Computed values

| Crystal | Symmetry | Theory | Remark | Direct optical absorption onset E_onset at 1 μm⁻¹ [eV] | Calculated offset of the absorption onset above the band gap [eV] | Direct optical absorption onset E_onset at 10 μm⁻¹ [eV] | Direct contribution to the absorption coefficient at 589 nm [per μm] | Limiting efficiency of a 0.5-micrometre-thick solar cell based on the direct absorption spectrum [%] |
|---|---|---|---|---|---|---|---|---|
| Er2HoCs3S6 | C2/m | r2SCAN+rVV10 shifted to the HSE06 gap | 4f levels left out | 3.63 | 0.64 | 3.79 | 0.00 | 0.6 |
| Ni2RaF6 | P-31m | r2SCAN+U shifted to the HSE06 gap | - | 6.45 | 0.22 | 8.31 | 0.00 | 0.0 |
| MnLuF5 | C2/c | r2SCAN+U shifted to the HSE06 gap | - | 6.83 | 1.43 | 8.66 | 0.00 | 0.0 |
| Ca3CdBr6Cl2 | C2/m | r2SCAN+rVV10 shifted to the HSE06 gap | - | 4.68 | 0.18 | 5.38 | 0.00 | 0.0 |
| V2CuCaBa2F14 | C2/c | r2SCAN+U shifted to the HSE06 gap | - | 3.30 | 0.00 | 3.37 | 0.00 | 1.2 |
| HZO | I41md | r2SCAN shifted to the HSE06 gap | - | 5.98 | 0.54 | 6.25 | 0.00 | 0.0 |
| CsTlCrO4 | P21/m | r2SCAN shifted to the HSE06 gap | - | 3.46 | 0.01 | 3.91 | 0.00 | 1.4 |
| Cs2PtC4N4 | Imma | r2SCAN shifted to the HSE06 gap | - | 4.00 | 0.00 | 4.11 | 0.00 | 0.0 |